Simulation summary

compound, symmetry, case, theory, calculated band gap [eV], lab value
AsGaInSb, Pmm2, -, PBE, 0.00, -
HfO2, Pca21, -, PBE, 4.36, "HfO2 (monoclinic, P21/c): band gap = 5.7 eV"
2H-zinc sulphide, -, -, HSE06@PBE, 3.23, "band gap = 3.91 eV (2H, 2 K, gap at Gamma)"
NaH, Fm-3m, "(110) surface, 10.2 Å film", r2SCAN, 3.47, -
Pd, -, "(311) film, about 10 Å thick, with Co for the outermost Pd", PBEsol, 0.00, -
N2RuW, P3m1, "(11-20) slab, t_film = 4.2 Å", PBE, 0.00, -
GeSiO4, Pmn21, "(100) surface, 5.6 Å film", HSE06@PBE, 4.65, -
scheelite-type INaO4, -, "(001) slab, t_film = 14.7 Å", PBEsol, 1.98, -